First-principles data

As measured, Al2Hf3 (P42/mnm) has a density of 9.941 g/cm³ (X-ray).
Q: What does r²SCAN give for Al2Hf3 (#127)?
A: The volumetric mass density is 9.98 g/cm^3, the E_hull (compound itself excluded from the hull) is 47 meV per atom, the cohesive energy of the solid is 5.62 eV atom⁻¹ and the electronic DOS g(EF) is 0.83 per eV per atom.

Q: What does r²SCAN give for LuInS2 (R-3m)?
A: The volumetric mass density is 5.98 g/cm^3, the E_hull (compound itself excluded from the hull) is 52 meV per atom and the cohesive energy of the solid is 4.74 eV atom⁻¹.

Task: estimate the r²SCAN+rVV10 result for Al5Cu8Re2 (#164).
Answer: volumetric mass density 8.81 g/cm^3, E_hull (compound itself excluded from the hull) 101 meV per atom, cohesive energy of the solid 4.66 eV atom⁻¹ and electronic DOS g(EF) 0.30 per eV per atom

Task: estimate the vdW-DF-cx result for Nb3Te2 (#139).
Answer: volumetric mass density 8.07 g/cm^3 and electronic DOS g(EF) 0.50 per eV per atom

In the lab, NaBi (P4/mmm) shows a density of 6.65 g/cm³ (X-ray).
Q: What does r²SCAN+rVV10 give for NaBi (P4/mmm)?
A: The volumetric mass density is 6.95 g/cm^3, the E_hull (compound itself excluded from the hull) is -50 meV per atom, the cohesive energy of the solid is 2.23 eV atom⁻¹ and the electronic DOS g(EF) is 0.32 per eV per atom.

Q: What does r²SCAN give for MnCaAsH (#166)?
A: The volumetric mass density is 3.77 g/cm^3, the E_hull (compound itself excluded from the hull) is 83 meV per atom and the cohesive energy of the solid is 3.41 eV atom⁻¹.

Q: What does r²SCAN+rVV10 give for PtBiI (#166)?
A: The volumetric mass density is 10.17 g/cm^3, the cohesive energy of the solid is 3.54 eV atom⁻¹ and the electronic DOS g(EF) is 0.276 per eV per atom.

Q: What does r²SCAN give for NaAsF6 (#87)?
A: The volumetric mass density is 2.83 g/cm^3 and the E_hull (compound itself excluded from the hull) is 7 meV per atom.

Task: estimate the r²SCAN+rVV10 result for TlZnMoO4(OH) (Pnma) (no spin).
Answer: volumetric mass density 6.19 g/cm^3 and cohesive energy of the solid 4.66 eV atom⁻¹

Q: What does r²SCAN give for AlBaLi4 (#166)?
A: The volumetric mass density is 2.00 g/cm^3 and the cohesive energy of the solid is 2.04 eV atom⁻¹.

Task: estimate the PBEsol result for SrSbH (P4/nmm).
Answer: volumetric mass density 4.68 g/cm^3 and electronic DOS g(EF) 0.23 per eV per atom

Task: estimate the HSE06 result for ThCuPO (P4/nmm).
Answer: volumetric mass density 9.07 g/cm^3 and E_hull (compound itself excluded from the hull) -55 meV per atom

Task: estimate the r²SCAN result for BiPb2NaO6 (#146).
Answer: volumetric mass density 8.51 g/cm^3, E_hull (compound itself excluded from the hull) 30 meV per atom and cohesive energy of the solid 3.79 eV atom⁻¹

Experiment gives MgH2 (P42/mnm) a density of 1.44 g/cm³ and a cohesive energy of 658.3 kJ/mol (298.15 K, atomisation enthalpy at 298 K).
Q: What does r²SCAN give for γ-MgH2?
A: The volumetric mass density is 1.48 g/cm^3, the E_hull (compound itself excluded from the hull) is -267 meV per atom and the cohesive energy of the solid is 2.39 eV atom⁻¹.

Measurements on TaBiO4 (phase not stated) find a density of 9.149 g/cm³ (from XRD lattice parameters).
Task: estimate the r²SCAN+rVV10 result for TaBiO4 (#15).
Answer: volumetric mass density 9.64 g/cm^3 and cohesive energy of the solid 6.16 eV atom⁻¹

Q: What does r²SCAN give for NaKB2O4 (#155)?
A: The volumetric mass density is 2.42 g/cm^3, the E_hull (compound itself excluded from the hull) is 31 meV per atom and the cohesive energy of the solid is 5.63 eV atom⁻¹.

Task: estimate the r²SCAN result for In3Lu3SiF22 (#148).
Answer: volumetric mass density 4.73 g/cm^3, E_hull (compound itself excluded from the hull) 31 meV per atom and cohesive energy of the solid 5.03 eV atom⁻¹

Q: What does r²SCAN+D4 give for BiO4I (#29)?
A: The volumetric mass density is 7.47 g/cm^3 and the E_hull (compound itself excluded from the hull) is -41 meV per atom.

Q: What does PBE give for Pb2YBa2Li (#115)?
A: The volumetric mass density is 6.00 g/cm^3, the E_hull (compound itself excluded from the hull) is 8 meV per atom, the cohesive energy of the solid is 3.12 eV atom⁻¹ and the electronic DOS g(EF) is 0.02 per eV per atom.

In experiments on GaP (F-43m), the density is 4.1297 g/cm³ (single crystal, 300 K) and the cohesive energy is 174 kcal/mol (zincblende).
Q: What does r²SCAN+rVV10 give for zinc-blende GaP?
A: The volumetric mass density is 4.16 g/cm^3, the E_hull (compound itself excluded from the hull) is -438 meV per atom and the cohesive energy of the solid is 3.80 eV atom⁻¹.

Q: What does r²SCAN give for AuScGe (#216)?
A: The volumetric mass density is 8.62 g/cm^3, the E_hull (compound itself excluded from the hull) is 11 meV per atom and the cohesive energy of the solid is 4.55 eV atom⁻¹.

Task: estimate the r²SCAN result for BaPbW2O8 (I-4m2).
Answer: volumetric mass density 6.35 g/cm^3, E_hull (compound itself excluded from the hull) 56 meV per atom and cohesive energy of the solid 6.05 eV atom⁻¹

Experiment gives PbCsPSe4 (Pnma) a density of 5.226 g/cm³ (orthorhombic, calculated from X-ray cell).
Q: What does r²SCAN+rVV10 give for PbCsPSe4 (#62)?
A: The volumetric mass density is 5.24 g/cm^3, the E_hull (compound itself excluded from the hull) is -8 meV per atom and the cohesive energy of the solid is 3.31 eV atom⁻¹.

Task: estimate the PBEsol result for Be3Li4Na3Cl13 (#173).
Answer: volumetric mass density 1.96 g/cm^3

Task: estimate the r²SCAN result for Zn15Cd2Tm2 (#166).
Answer: volumetric mass density 8.47 g/cm^3, E_hull (compound itself excluded from the hull) 14 meV per atom and electronic DOS g(EF) 0.22 per eV per atom

Task: estimate the r²SCAN+rVV10 result for Cu4NaAs (#63).
Answer: volumetric mass density 6.51 g/cm^3, E_hull (compound itself excluded from the hull) 33 meV per atom, cohesive energy of the solid 3.59 eV atom⁻¹ and electronic DOS g(EF) 0.29 per eV per atom

Q: What does r²SCAN give for BaNaH3 (#167)?
A: The volumetric mass density is 3.43 g/cm^3, the E_hull (compound itself excluded from the hull) is 24 meV per atom and the cohesive energy of the solid is 2.50 eV atom⁻¹.

Q: What does r²SCAN+rVV10 give for Ag2TeBr6 (R-3)?
A: The volumetric mass density is 5.23 g/cm^3, the E_hull (compound itself excluded from the hull) is 3 meV per atom and the cohesive energy of the solid is 2.38 eV atom⁻¹.

Task: estimate the PBEsol result for Ga2Pd2Sr (#139).
Answer: volumetric mass density 7.46 g/cm^3 and electronic DOS g(EF) 0.59 per eV per atom

Q: What does r²SCAN give for Ga2RaS4 (#66)?
A: The volumetric mass density is 4.28 g/cm^3, the E_hull (compound itself excluded from the hull) is -20 meV per atom and the cohesive energy of the solid is 4.08 eV atom⁻¹.

Q: What does r²SCAN give for post-perovskite IrCaO3?
A: The volumetric mass density is 8.24 g/cm^3, the E_hull (compound itself excluded from the hull) is -2 meV per atom, the cohesive energy of the solid is 5.45 eV atom⁻¹ and the electronic DOS g(EF) is 0.24 per eV per atom.

Task: estimate the r²SCAN result for InNaO2 (#166).
Answer: volumetric mass density 5.68 g/cm^3